Computed values

CoCuSn2Zr2 [P3m1, No. 156], (10-12) surface plane / r²SCAN / surface energy: 1.60 J/m²
Ag6Pt [R-3m, No. 166], (10-11) surface plane / r²SCAN / surface energy: 1.12 J/m²
Ge2Pd5Tb2 [C2/m, No. 12], (31-2) surface plane / r²SCAN / surface energy: 1.19 J/m²
Cr3Ni12Zn [P4/mmm, No. 123], (100) surface plane / r²SCAN / surface energy: 2.45 J/m²